rhombohedral In4SiGe3O14 (space group R-3m); r2SCAN meta-GGA (remark: without LO-TO splitting); top optical phonon: 852 cm⁻¹
Ru; GGA-PBEsol (remark: without LO-TO splitting); top optical phonon: 266 cm⁻¹
rhombohedral CsScTe2 (space group R3m); GGA-PBEsol (remark: without LO-TO splitting); top optical phonon: 234 cm⁻¹
orthorhombic SrCu2O4 (space group Pmna); r2SCAN meta-GGA (remark: without LO-TO splitting); top optical phonon: 692 cm⁻¹